Computed values

DFT (r2SCAN) predicts that interstitial La in amorphous Ru37Ta37N26 (atom relaxed after insertion at the largest voids, unweighted mean over sites) (remark: a learned potential made the glass) has a Bader charge of La (at the easiest hop's saddle) of 1.42 e, a Bader volume of La (at the easiest hop's saddle) of 18.5 Å³, a magnetic moment of La (at the easiest hop's saddle) of 0 μB and a distance from La to its nearest atom (at the easiest hop's saddle) of 2.38 Å.
DFT (r2SCAN) predicts that La on Al's site in IrAl (Pm-3m) has a Bader charge of La of 1.22 e, a magnetic moment of La of 0 μB, a relaxation volume of 20.1 Å³, a shortest La-Ir distance of 2.76 Å and a shortest La-Al distance of 3.07 Å.
DFT (r2SCAN) predicts that a La_{Ti} center in TiB2 (P6/mmm, no. 191) has a Bader charge of La of 1.13 e, a magnetic moment of La of 0 μB, a relaxation volume of 18.2 Å³, a shortest La-B distance of 2.51 Å and a shortest La-Ti distance of 3.05 Å.
DFT (r2SCAN) predicts that vacancy-mediated migration of La in NbC (Fm-3m, no. 225) (occupying the Nb lattice site, associated with a missing Nb atom) has a Bader charge of La (at the transition state) of 1.46 e, a magnetic moment of La (at the transition state) of 0 μB, a relaxation volume (at the transition state) of 14.3 Å³, a shortest La-C distance (at the transition state) of 2.35 Å and a shortest La-Nb distance (at the transition state) of 3.04 Å.
DFT (r2SCAN) gives interstitial La in amorphous Ta3N5 (q = +3, mean over supercells) (remark: a learned potential made the glass) a Bader charge of La (at the transition state of migration) of 1.90 e, a net spin moment (at the transition state of migration) of 0.0 μB, a distance from La to its nearest atom (at the transition state of migration) of 2.29 Å and a strain energy of the glass (at the transition state of migration) of 6.71 eV.
DFT (r2SCAN) gives vacancy-mediated migration of La in VN (P-6m2, no. 187) (occupying the V lattice site, associated with a missing V atom) (remark: a structure wasn't relaxed in its final electronic state) a Bader charge of La (at the transition state) of 1.51 e, a magnetic moment of La (at the transition state) of 0.01 μB, a relaxation volume (at the transition state) of 17.4 Å³, a shortest La-N distance (at the transition state) of 2.21 Å and a shortest La-V distance (at the transition state) of 2.73 Å.
DFT (r2SCAN) gives vacancy-mediated migration of La in RuSi (Pm-3m, no. 221) (occupying the Ru lattice site, associated with a missing Ru atom) a Bader charge of La (at the transition state) of 0.94 e, a magnetic moment of La (at the transition state) of 0 μB, a relaxation volume (at the transition state) of 25.3 Å³, a shortest La-Si distance (at the transition state) of 2.56 Å and a shortest La-Ru distance (at the transition state) of 2.98 Å.
DFT (r2SCAN) gives an extra La atom in amorphous W50Si20N30 (relaxed from the largest voids, mean over sites) (remark: a learned potential made the glass) a Bader charge of La (at the easiest hop's saddle) of 1.45 e, a Bader volume of La (at the easiest hop's saddle) of 19.3 Å³, a magnetic moment of La (at the easiest hop's saddle) of 0 μB and a distance from La to its nearest atom (at the easiest hop's saddle) of 2.43 Å.
DFT (r2SCAN) predicts that vacancy-mediated migration of La in TiN (Fm-3m, no. 225) (occupying the Ti lattice site, associated with a missing Ti atom) has a Bader charge of La (at the transition state) of 1.58 e, a magnetic moment of La (at the transition state) of 0 μB, a relaxation volume (at the transition state) of 20.3 Å³ and a shortest La-N distance (at the transition state) of 2.27 Å.
DFT (r2SCAN) predicts that Ge on La's site next to Y on La's site in hexagonal La2O3 (P-3m1) (charge -3) has a Bader charge of La (one atom 4.5 Å from the defect's centre) of 2.07 e, a Bader charge of La (one atom 4.6 Å from the defect's centre) of 2.07 e, a Bader charge of La (one atom 4.9 Å from the defect's centre) of 2.03 e, a Bader charge of O (one atom 4.9 Å from the defect's centre) of -1.42 e and a Bader charge of La (one atom 5.0 Å from the defect's centre) of 2.03 e.
DFT (r2SCAN) predicts that a La_{Si} center in MoSi2 (I4/mmm, no. 139) has a Bader charge of La of 0.86 e, a magnetic moment of La of 0 μB, a relaxation volume of 18.9 Å³, a shortest La-Mo distance of 2.49 Å and a shortest La-Si distance of 2.76 Å.